Calculations on rhombohedral CeNCl (R-3m) with r2SCAN with spin–orbit coupling yield a valence spin splitting of 0.00 meV, a valence spin splitting coefficient α of 0.00 eV Å, a conduction spin splitting of 0.00 meV and a conduction spin splitting coefficient α of 0.00 eV Å.

Calculations on orthorhombic PtTmSi (Pnma) with r2SCAN (remark: metallic, and in good metals electrons carry most of the heat) yield a bulk over shear modulus of 2.11, a longitudinal sound speed of 4.49 km/s, a transverse sound speed of 2.42 km/s, a mean sound speed of 2.70 km/s, a Debye temperature of 307 K and a minimum lattice thermal conductivity of 0.76 W/(m K).

With r2SCAN+U, we obtain for orthorhombic sodium manganese trifluoride (NaMnF₃) (Pnma) a net magnetic moment of 0.00 μB/atom.

With r2SCAN, we obtain for SrMg8Pd4 (I4/mmm) a states at the Fermi level of 0.40 per eV per atom.

Calculations on monoclinic Zn₂Ag₃Pd₄ (C2/m) with r2SCAN yield a mean Bader basin volume (Pd) of 16.7 Å³, a mean Bader basin volume (Ag) of 15.7 Å³ and a mean Bader basin volume (Zn) of 12.1 Å³.

With r2SCAN+U, we obtain for trigonal VSr₃Si₂O₈ (P-3m1) a bulk over shear modulus of 1.68, a longitudinal sound speed of 6.58 km/s, a transverse sound speed of 3.79 km/s, a mean sound speed of 4.21 km/s, a Debye temperature of 533 K and a minimum lattice thermal conductivity of 1.4 W/(m K).

Calculations on tetragonal BiMg₄CsSb₂ (P4/mmm) with r2SCAN+rVV10 yield a field gradient Vzz (Cs) of -0.31 ×10²¹ V/m², a field gradient's asymmetry (Cs) of 0.00, a quadrupole coupling size (Cs) of 0.026 MHz, a highest NQR line (Cs) of 0.006 MHz, a field gradient Vzz (Mg) of -1.78 ×10²¹ V/m² and a field gradient's asymmetry (Mg) of 0.32.

Calculations on monoclinic GeSbSe₂I (C2/m) with r2SCAN+rVV10 yield a quadrupole coupling size (I) of 430 MHz and a highest NQR line (I) of 125 MHz.